Compound; Space group; Functional; ΔHf [eV per atom]
Ca6Al2N; I4/mmm; r2SCAN meta-GGA; -0.44
Cs3SrNp2O9; P-3m1; r2SCAN meta-GGA; -2.69
Ni4Cu; Immm; r2SCAN meta-GGA; 0.04
MnCoZn; I4mm; r2SCAN meta-GGA; -0.11
KNbOI4; C2; r2SCAN+rVV10; -1.34
RbCuMnSe2S; P21/m; r2SCAN meta-GGA; -0.82
La4GaTeS2; P2/m; r2SCAN+rVV10; -1.81
MgTiNi4; F-43m; r2SCAN meta-GGA; -0.29
Sr2GaSnS5; Cmc2_1; r2SCAN meta-GGA; -1.44
Mg3UN4; I4/mmm; r2SCAN meta-GGA; -1.31
Ba3Ir4Zn2; C2/m; r2SCAN meta-GGA; -0.30
LiCeEuSe3; Cmcm; r2SCAN+rVV10; -2.02
Y2TiPt2In3; Amm2; r2SCAN meta-GGA; -0.83
Cs6CdCl8; Fm-3m; r2SCAN+rVV10; -2.12
C10H22Cl2CuN2; C2; r2SCAN+rVV10; -0.22
CsCuGeF6; C2; r2SCAN meta-GGA; -2.47